{"formula": "MoSi7C8", "sg": "I-4m2", "case": "Bi substituting for Si (site 2 of 2), 1 in 14", "xc": "hybrid DFT (HSE06)", "DOS within ~0.4 eV of EF [states/eV per atom]": 0.123, "DOS spin polarization near EF [%]": 18.70, "total magnetic moment per cell [μB]": 4.337, "maximum atom-resolved spin moment [μB]": 1.201}
{"formula": "trigonal Pd2Si", "sg": "#157", "case": "Fe_Pd (11-fold site), site fraction 1/18", "xc": "DFT (PBEsol)", "DOS within ~0.4 eV of EF [states/eV per atom]": 0.291, "DOS spin polarization near EF [%]": -27.87, "total magnetic moment per cell [μB]": 2.377, "maximum atom-resolved spin moment [μB]": 2.362}
{"formula": "Sn2GeC", "sg": "C2/m", "xc": "SG4", "DOS within ~0.4 eV of EF [states/eV per atom]": 0.158}
{"formula": "orthorhombic WMoRuIr", "sg": "#47", "xc": "DFT (PBEsol)", "DOS within ~0.4 eV of EF [states/eV per atom]": 0.776}
{"formula": "cubic VRhSb", "sg": "#216", "case": "neutral Sb_Rh, 24-atom supercell", "xc": "DFT (PBEsol)", "DOS within ~0.4 eV of EF [states/eV per atom]": 0.967, "DOS spin polarization near EF [%]": 63.20, "total magnetic moment per cell [μB]": 12, "maximum atom-resolved spin moment [μB]": 1.492}
{"formula": "monoclinic AlInB4SbAs5", "sg": "#8", "xc": "vdW-DF-C09", "remark": "doubtful", "DOS within ~0.4 eV of EF [states/eV per atom]": 0.168}
{"formula": "cubic PtBiSb", "sg": "#198", "xc": "TM", "DOS within ~0.4 eV of EF [states/eV per atom]": 0.280}
{"formula": "hexagonal Pt2B", "sg": "#194", "case": "Cl_B, site fraction 1/8", "xc": "DFT (PBEsol)", "DOS within ~0.4 eV of EF [states/eV per atom]": 0.440}
{"formula": "rhombohedral CaCu4P2", "sg": "#166", "xc": "r2SCAN+rVV10", "DOS within ~0.4 eV of EF [states/eV per atom]": 0.182}
{"formula": "tetragonal ScRuFe2C", "sg": "#123", "case": "neutral V_Ru, 30-atom supercell", "xc": "HSEsol", "DOS within ~0.4 eV of EF [states/eV per atom]": 0.341, "DOS spin polarization near EF [%]": -25.75, "total magnetic moment per cell [μB]": 25.33, "maximum atom-resolved spin moment [μB]": 2.694}
{"formula": "rhombohedral ordered Sn1.5Si2.5GeC3", "sg": "#160", "case": "N_C (site 3 of 6), 5.56% N-doped", "xc": "hybrid DFT (HSE06)", "remark": "doubtful: the cells may differ in a second way, such as a distortion that only some of them made, so their differences needn't come from the stated change", "DOS within ~0.4 eV of EF [states/eV per atom]": 0.122}
{"formula": "RuRh3Al4", "sg": "Pmmm", "case": "neutral Al vacancy (next to 6 Al, 6 Rh and 2 Ru), 32-atom cell", "xc": "DFT (r2SCAN)", "DOS within ~0.4 eV of EF [states/eV per atom]": 0.346}
{"formula": "trigonal Pt2Si", "sg": "#157", "case": "Pb_Si (site 1 of 2), site fraction 1/9", "xc": "HSEsol", "DOS within ~0.4 eV of EF [states/eV per atom]": 0.138}
{"formula": "tetragonal Pt3Al", "sg": "#127", "case": "Cu_Pt (site 2 of 3), site fraction 1/24", "xc": "DFT (r2SCAN)", "DOS within ~0.4 eV of EF [states/eV per atom]": 0.466}
{"formula": "tetragonal CrCoPt2", "sg": "#123", "xc": "HISS", "DOS within ~0.4 eV of EF [states/eV per atom]": 0.463, "DOS spin polarization near EF [%]": 27.13, "maximum atom-resolved spin moment [μB]": 3.614}
{"formula": "LaYBiTe", "sg": "R3m", "xc": "r2SCAN+SOC", "DOS within ~0.4 eV of EF [states/eV per atom]": 0.453}
{"formula": "tetragonal ordered Hf0.5Zr0.5Au", "sg": "#99", "case": "neutral O_i, 32-atom supercell", "xc": "r2SCAN+rVV10", "DOS within ~0.4 eV of EF [states/eV per atom]": 0.454}
{"formula": "tetragonal BaAuAl2Ge", "sg": "#107", "case": "neutral V_Ge, 25-atom supercell", "xc": "DFT (r2SCAN)", "DOS within ~0.4 eV of EF [states/eV per atom]": 0.396}
{"formula": "hexagonal Mg3Ir2RhSn3", "sg": "#189", "xc": "r2SCAN+rVV10", "DOS within ~0.4 eV of EF [states/eV per atom]": 0.407}
{"formula": "Sc5SbTe4", "sg": "I4/m", "xc": "SCAN+rVV10", "DOS within ~0.4 eV of EF [states/eV per atom]": 0.679}
{"formula": "tetragonal Ti3CuZn2", "sg": "#123", "xc": "DFT (LDA)", "DOS within ~0.4 eV of EF [states/eV per atom]": 1.161}
{"formula": "hexagonal Ca2RhAl3", "sg": "#194", "xc": "hybrid DFT (HSE06)", "DOS within ~0.4 eV of EF [states/eV per atom]": 0.400}
{"formula": "Y5AuSe4", "sg": "I4/m", "case": "La substituting for Y (next to 2 Au and 4 Se), 1 in 20", "xc": "DFT (PBEsol)", "DOS within ~0.4 eV of EF [states/eV per atom]": 0.458}
{"formula": "cubic TiRh3", "sg": "#221", "case": "Re_Ti, site fraction 1/8", "xc": "DFT (PBEsol)", "DOS within ~0.4 eV of EF [states/eV per atom]": 0.756}
{"formula": "orthorhombic CaPtAl", "sg": "#57", "case": "neutral Pt_Al, 24-atom supercell", "xc": "BEEF-vdW", "DOS within ~0.4 eV of EF [states/eV per atom]": 0.436}
{"formula": "triclinic CrRu5", "sg": "#1", "xc": "optB88-vdW", "DOS within ~0.4 eV of EF [states/eV per atom]": 0.942}
{"formula": "tetragonal ordered Hf0.25Zr0.5Ti0.25N", "sg": "#99", "case": "Mo_Zr (site 1 of 2), site fraction 1/8", "xc": "hybrid DFT (HSE06)", "DOS within ~0.4 eV of EF [states/eV per atom]": 0.274}
{"formula": "orthorhombic Au7AgIn6Sn2", "sg": "#25", "case": "neutral In_i, 32-atom supercell", "xc": "hybrid DFT (HSE06)", "DOS within ~0.4 eV of EF [states/eV per atom]": 0.274}
{"formula": "Heusler LiNi2Ge", "sg": "Fm-3m", "xc": "OFR2", "DOS within ~0.4 eV of EF [states/eV per atom]": 0.594}
{"formula": "orthorhombic Sc4Sb3Se", "sg": "#65", "case": "Nb_Sb (site 1 of 2), site fraction 1/12", "xc": "DFT (PBEsol)", "DOS within ~0.4 eV of EF [states/eV per atom]": 0.410}
{"formula": "C54-TiSi2", "case": "In_Si, site fraction 1/24", "xc": "hybrid DFT (HSE06)", "DOS within ~0.4 eV of EF [states/eV per atom]": 0.310}
{"formula": "monoclinic HfSnS2Te2", "sg": "#8", "case": "neutral V_Sn (next to 2 S and 4 Te), 36-atom supercell", "xc": "rev-vdW-DF2", "DOS within ~0.4 eV of EF [states/eV per atom]": 0.281}